Calculated properties

- H/Si(001)-(2×1) with unrebonded SB-type steps, reaction SnH4(g) + H* → SnH3* + H2(g) (exchange with a surface group; the molecule's Sn atom gives one of its own H atoms to the leaving group, and takes the surface's) at a surface Si atom at a step's edge, surface supercell of 4.73 nm²: transition-state theory on ωB97M-V//r2SCAN+rVV10 with a CCSD(T) cluster correction (remark: not checked against measurements) log10 k (s⁻¹) for barrier crossing from the adsorbed state, 800 °C 3.8
- α-cristobalite SiO2(101) slab with 4.9 single Si–OH groups per square nanometer of surface, reaction O-SiI3* + NH3 → O-SiI2(NH2)* + HI (co-reactant's ligand exchange; following O-H* + SiI4 → O-SiI3* + HI; the grafted Si is bonded to one O of the surface), simulation cell of area 1.63 nm²: transition-state theory on HSE06-D3(BJ)//r2SCAN+rVV10 (remark: r2SCAN+rVV10 missed its lab check on barriers) log10 k for the surface reaction of the adsorbed reactant (k in s⁻¹, 300 °C) 8.7, log10 k for the surface reaction of the adsorbed reactant (k in s⁻¹, 400 °C) 9.6
- clean (0001) surface of Co, reaction NMe2* + H* → HNMe2 (ligand's removal by adsorbed hydrogen; following HNMe2 → NMe2* + H*), surface supercell of 0.84 nm²: transition-state theory on RPBE//r2SCAN+rVV10 (remark: not checked against measurements) lg(k/s⁻¹) at 100 °C -1.3, lg(k/s⁻¹) at 200 °C 1.8, lg(k/s⁻¹) at 300 °C 3.8, lg(k/s⁻¹) at 400 °C 5.3
- Si2N2O (amorphous, surface groups per nm²: 1.7 NH2, 3.4 OH, 3.4 NH), etch step (*NH)2(*O)Si(OH) + H2O(g) + H2O(g) → (*NH)(*O)Si(OH)2 + *NH2 + H2O(g) (H2O breaking the Si-N back bond, with a second H2O as the proton's relay), central Si with r(Si–O) = 1.62, 1.66 Å and r(Si–N) = 1.70, 1.73 Å before reaction, scissile bond 1.73 Å, A_cell = 1.18 nm²: transition-state theory on r2SCAN+rVV10 (remark: this method missed its lab check on barriers; its edge-sharing tetrahedra may be unusually reactive; one patch of a glass that a learned potential made; one site of one small amorphous model; the surface is metastable, as it has a lower form) log₁₀ of the surface reaction rate constant k (s⁻¹) from the adsorbed state at 25 °C -10.1, log₁₀ of the surface reaction rate constant k (s⁻¹) from the adsorbed state at 250 °C -1.1, log₁₀ of the surface reaction rate constant k (s⁻¹) from the adsorbed state at 600 °C 3.5
- hydroxylated α-Al2O3(0001), with 15.3 bridging OH per nm², reaction O-H* + ZnMe2 → O-ZnMe* + CH4 (first ligand exchange), 1.37 nm² cell: transition-state theory on r2SCAN+rVV10 (remark: this method missed its lab check on barriers) log10 k for the surface reaction of the adsorbed reactant (k in s⁻¹, 300 °C) 7.2, log10 k for the surface reaction of the adsorbed reactant (k in s⁻¹, 400 °C) 8.1
- β-Si3N4(0001) with 6.0 NH2 and 6.0 NH per nm², etch step (*N)2(*NH)Si(CH3) + HCl(g) → (*N)2(*NH)SiCl + CH4(g) (HCl replacing CH3), 1.50 nm² cell: transition-state theory on HSE06-D3(BJ)//r2SCAN+rVV10 with a ωB97M-V cluster correction (remark: r2SCAN+rVV10 missed its lab check on barriers; a higher saddle may lie on the way; a proton is already shared or passed in the adsorbed state; the saddle may be that of another motion; this method's largest rise lies between other states) log₁₀ of the surface reaction rate constant k (s⁻¹) from the adsorbed state at 25 °C -19.0, log₁₀ of the surface reaction rate constant k (s⁻¹) from the adsorbed state at 250 °C -4.7, log₁₀ of the surface reaction rate constant k (s⁻¹) from the adsorbed state at 600 °C 3.0
- dimerized Si0.5Ge0.5(100)-(2×1) with all dimer atoms singly capped by hydrogen, etch step (*Ge)(*Si)Ge(OH)2 + H2O(g) + H2O(g) → (*Si)Ge(OH)3 + *GeH + H2O(g) (H2O breaking the Ge-Ge back bond, with a second H2O as the proton's relay; once the site has reacted with 1 H2O), at the Ge (initially O 1.79/1.80 Å, Si 2.40 Å, Ge 2.44 Å) where the 2.44 Å bond breaks, 1.22 nm² cell area: transition-state theory on RPBE//r2SCAN+rVV10 (remark: r2SCAN+rVV10 missed its lab check on barriers; one random arrangement of the alloy) log₁₀ of the surface reaction rate constant k (s⁻¹) from the adsorbed state at 25 °C -27.2, log₁₀ of the surface reaction rate constant k (s⁻¹) from the adsorbed state at 250 °C -10.6
- clean (110) surface of InAs, etch step *AsH2 + *AsH → *As + AsH3(g) (AsH3 forming from AsH2 and a neighbouring AsH; once the site has reacted with 3 HBr), cell area 1.57 nm²: transition-state theory on r2SCAN+rVV10 (remark: not checked against measurements; a higher saddle may lie on the way; the initial surface may have a lower form) log10[k(25 °C)/s⁻¹] for crossing the barrier -7.9, log10[k(250 °C)/s⁻¹] for crossing the barrier 1.3, log10[k(600 °C)/s⁻¹] for crossing the barrier 6.3